DFT results

Within HSE03, CaPt₃Si (I4mm) is found to have a mean atomic volume of 18 Å³ per atom.
A manganese dopant on a chromium site in Fe₂CrCSn (P4/mmm) (25% Mn) was studied in DFT-LDA, where its electronic density of states near the Fermi level (within about 0.4 eV) equals 0.991 states/eV per atom, its spin polarization around the Fermi energy equals -23.67 %, its total spin moment ms of the cell equals 10.32 μB and its largest local magnetic moment (spin contribution) equals 1.549 μB.
Within TASK, the MgLaPdSi₂(1 0 0) surface (I-4m2) (12.5 Å film) (remark: doubtful) is found to have an electronic density of states near the Fermi level (within about 0.2 eV) of 0.279 states/eV per atom.
Within HSEsol, CuBi3O6 (P2/m) is found to have a computed smallest valence-to-conduction band gap at the same k-point of 1.550 eV.
A two-dimensional (2D) nanosheet of Tl₂O₂ClBr (Pmm2) (2 layers) was studied in LAK (remark: doubtful), where its valence band maximum below the vacuum level equals 7.8 eV.
Within r²SCAN, the (101) surface of LaNi4Zn2 (I4/mmm) (11.7 Å film) is found to have a surface energy per unit area of 1.6 J/m2.
Within r2SCAN+rVV10, neutral antisite magnesium on the zirconium sublattice (next to 1 Mg, 12 Ni and 3 Zr) in MgZr₃Ni₈ (Cm) (36-atom cell) is found to have an electronic density of states near the Fermi level (within about 0.4 eV) of 0.760 states/eV per atom.
Within HISS, a tin dopant on a copper site in Pt₇Cu (Fm-3m) (1 in 4) (remark: doubtful) is found to have an electronic density of states near the Fermi level (within about 0.4 eV) of 0.750 states/eV per atom.
Within GGA-PBEsol, a neutral lanthanum monovacancy (next to 1 Pt, 3 S and 2 Se) in La₄PtSeS₂ (P2/m) (32-atom cell) is found to have an electronic density of states near the Fermi level (within about 0.4 eV) of 0.647 states/eV per atom.
CeRuAsO (P4/nmm) was studied in GGA-PBEsol, where its electronic density of states near the Fermi level (within about 0.2 eV) equals 1.236 states/eV per atom, its spin polarization around the Fermi energy equals 65.17 % and its largest local magnetic moment (spin contribution) equals 0.508 μB.
Within HSE, the MnCo₃(0001) surface (R-3m) (15.8 Å film) (remark: doubtful: the result may owe much to the strain of another method's geometry) is found to have a net spin moment of 2.3 Bohr magnetons per atom.
A neutral fluorine interstitial in ZnNbF₆ (P312) (24-atom cell) was studied in GGA-PBEsol, where its electronic density of states near the Fermi level (within about 0.4 eV) equals 0.666 states/eV per atom.
the Mg₃PtAu₂(1 1 0) surface (P4/mmm) (11.2 Å film) was studied in r²SCAN, where its surface energy per unit area equals 1.0 J/m2.
Within HISS, the KNa₂CrO₄(1 0 0) surface (I-42m) (8.6 Å film) is found to have a valence band maximum below the vacuum level of 6.4 eV.
Within r2SCAN+rVV10, MgIn₂ZnSn₂ (Ibam) is found to have an electronic density of states near the Fermi level (within about 0.4 eV) of 0.346 states/eV per atom.
Within PBEsol+D3(BJ), a neutral strontium monovacancy in ordered Sr₀.₅Ca₀.₅Ga₂ (F-43m) (48-atom cell, from the pure elements) (remark: doubtful: it includes the strain energy of another functional's geometry) is found to have a defect formation energy of 2.4 eV.
Within r²SCAN, a ruthenium dopant on a tantalum site in potassium metatantalate (KTaO₃) (Pm-3m) (1 in 8) is found to have a computed widest gap in the density of states around EF of 1.001 eV and a computed gap between the highest occupied and lowest unoccupied levels of 1.001 eV. Experiment gives undoped KTaO3 (cubic perovskite, Pm-3m) a band gap of 3.62 eV (286 K, second of two analyses of same data, Faraday effect).
A silver dopant on a palladium site in PdAl₂ (Fm-3m) (1 in 8) was studied in AM05, where its electronic density of states near the Fermi level (within about 0.4 eV) equals 0.385 states/eV per atom.
Within HSE, the ZrTiAs₂Te₂(1 0 0) surface (Imm2) (5.4 Å film) is found to have an E_vac − EF of 4.0 eV.
Within r2SCAN+SOC, a zinc dopant on a silver site in AgCu₆ (R-3) (1 in 4) is found to have an electronic density of states near the Fermi level (within about 0.4 eV) of 0.283 states/eV per atom.
Within HSE, the Nb₂AuC(11-20) surface (R3m) (7.8 Å film) is found to have an E_vac − EF of 3.7 eV.
Sr2Cu2SSeF2 (P4mm) was studied in HSE, where its computed widest gap in the density of states around EF equals 2.692 eV and its computed gap between the highest occupied and lowest unoccupied levels equals 2.692 eV.
Hf6SnC (R-3) was studied in GGA-PBEsol, where its ΔHf equals -0.4 eV per atom.
face-centered tetragonal indium metal was studied in r²SCAN, where its electronic density of states near the Fermi level (within about 0.4 eV) equals 0.433 states/eV per atom.